First-principles data

Ba2Ta2O7 (space group C2/m)
functional: r2SCAN meta-GGA
electron Frohlich coupling: 2.71
electron polaron binding: 129 meV
electron polaron mass: 0.95 m_e
mean longitudinal polar phonon: 46 meV

AsS₅F (space group P1, no. 1)
functional: r2SCAN+rVV10 and r2SCAN
electron Frohlich coupling: 0.549
electron polaron binding: 15 meV
electron polaron mass: 0.73 m_e
hole Frohlich coupling: 0.563
hole polaron binding: 16 meV
hole polaron mass: 0.81 m_e

Ga₂Ba₂SiO₇ (space group P2₁, no. 4)
functional: r2SCAN meta-GGA
electron Frohlich coupling: 2.24
electron polaron binding: 121 meV
electron polaron mass: 0.64 m_e
hole Frohlich coupling: 11.9
mean longitudinal polar phonon: 53 meV

Rb2Pd3S4 (space group Fddd)
functional: r2SCAN meta-GGA
electron Frohlich coupling: 2.45
electron polaron binding: 32 meV
electron polaron mass: 2.0 m_e
mean longitudinal polar phonon: 13 meV